With harmonic transition-state theory on r2SCAN+rVV10//rev-vdW-DF2, we obtain for the reaction SiCl2N(CH3)2* → N(CH3)2* + SiCl2* on Si/Ti-terminated C54-TiSi2(131) (axes a < b < c) (remark: the same calculation in rev-vdW-DF2 missed its lab check on barriers) a log₁₀ of the forward rate constant kf (s⁻¹) at 200 °C of 2.7, a log₁₀ of the forward rate constant kf (s⁻¹) at 300 °C of 4.6, a log₁₀ of the forward rate constant kf (s⁻¹) at 400 °C of 5.9 and a log10(k_rev/s⁻¹) at 300 °C, per site at unit coverages of -2.4.

Calculations on the elementary step Mo(NH2)F* → Mo(HF)(NH)* on β-Mo2N(001) with Mo/N termination with harmonic transition-state theory on RPBE//rev-vdW-DF2 yield a log₁₀ of the forward rate constant kf (s⁻¹) at 200 °C of -8.5, a log₁₀ of the forward rate constant kf (s⁻¹) at 300 °C of -4.4, a log₁₀ of the forward rate constant kf (s⁻¹) at 400 °C of -1.5 and a log10(k_rev/s⁻¹) at 300 °C of 11.6.

With harmonic transition-state theory on r2SCAN+rVV10//rev-vdW-DF2, we obtain for the reaction Ru(dmbd)(CO)* → Ru(CO)* + dmbd* on Ru/Si-terminated CsCl-type RuSi(110) (dmbd: 2,3-dimethylbutadiene) (remark: the same calculation in rev-vdW-DF2 missed its lab check on barriers) a log₁₀ of the forward rate constant kf (s⁻¹) at 200 °C of -6.4, a log₁₀ of the forward rate constant kf (s⁻¹) at 300 °C of -2.7, a log₁₀ of the forward rate constant kf (s⁻¹) at 400 °C of -0.2 and a log10(k_rev/s⁻¹) at 300 °C, per site at unit coverages of 6.7.

Calculations on the surface dissociation step Si2H6* + * → SiH3SiH2* + H* on Co/Si-terminated CoSi(100) with harmonic transition-state theory on r2SCAN+rVV10//rev-vdW-DF2 (remark: the same calculation in rev-vdW-DF2 missed its lab check on barriers; the barrier may be too low, as DFT didn't follow the whole path; it probably has a faster way to split; the slab's lower magnetic state isn't used) yield a log₁₀ of the forward rate constant kf (s⁻¹) at 200 °C of 11.2, a log₁₀ of the forward rate constant kf (s⁻¹) at 300 °C of 11.5, a log₁₀ of the forward rate constant kf (s⁻¹) at 400 °C of 11.8, a log10(k_rev/s⁻¹) at 300 °C, per site at unit coverages of 7.3 and a log10 of the reaction probability per incident gas molecule at 300 °C of 0.0.